First-principles data

[LAK ΔSCF on r2SCAN geometries] a-InGaZnO₄ (low density, 5.53 g/cc), Ga atom (with a share of the trapped electrons; neighbours O at 1.88, 1.91 and 1.93 Å; nearest metal In at 2.62 Å; 3.0 Å from the defect) at interstitial H (charge -1; as a hydroxyl; nearest metals Ga at 2.6 Å, Ga at 2.7 Å, Zn at 2.8 Å, In at 2.9 Å and In at 3.0 Å) (remark: not checked against measurements; a learned potential made the glass; metals trap two of the electrons, and in HSE06 such forms are almost never as stable as charge +1; includes a lasting rearrangement of the glass; without the cell's charged background, about 0.2 eV higher per unit of positive charge): core-level Ga 2p binding-energy shift (relative to its element's mean in the defect-free film) = -0.31 eV